Calculated properties

Compound  System  Functional  Remark  Transition level above valence band of 4H-SiC (+1/0) [eV]  Transition level above valence band of 4H-SiC (0/-1) [eV]
substitutional B on a threefold-coordinated C site with three Si neighbors near the 4H-SiC/SiO2 interface (polar faces)  1.0 Å into the 4H-SiC from interface 2, the C face, (000-1), of 4H-SiC against SiO2  HISS  one site in one model; the same calculation in HSE06 missed its lab check  0.10  2.59